Calculated properties

ordered CdS₀.₇₅Te₀.₂₅ (space group Amm2), (010)-plane biaxial strain: +3% / GGA-PBE / maximum first-shell bond length around sulfur: 2.680 Å / lattice strain Δd/d0 of the (010) planes: -2.541 %
MgZn3SSe3 (space group Pm), -2% biaxial strain in the (001) plane / r²SCAN / maximum first-shell bond length around sulfur: 2.454 Å / lattice strain Δd/d0 of the (001) planes: 2.362 %
HfSnS₄ (space group Cmmm), uniaxially strained by -1.5% along [100] / GGA-PBEsol / maximum first-shell bond length around sulfur: 2.628 Å / mean ε_trans: 0.225 %
MoReS₂Te₂ (space group Imm2) / GGA-PBE / maximum first-shell bond length around sulfur: 2.360 Å
ordered SnSe₁.₂₅S₀.₇₅ (space group Cm), (010)-plane biaxial strain: -1% / r²SCAN / maximum first-shell bond length around sulfur: 2.607 Å / lattice strain Δd/d0 of the (010) planes: 0.527 %
MnS (space group Cmc2₁) / GGA-PBEsol / maximum first-shell bond length around sulfur: 2.331 Å
ordered GeS₀.₅Se₀.₅ (space group Pmn2₁), uniaxially strained by -1.5% along [100] / rev-vdW-DF2 / maximum first-shell bond length around sulfur: 2.478 Å / mean ε_trans: 0.865 %
Hg2SSe (space group Cm), +1.6% biaxial strain in the (010) plane / GGA-PBEsol / maximum first-shell bond length around sulfur: 2.597 Å / lattice strain Δd/d0 of the (010) planes: -1.788 %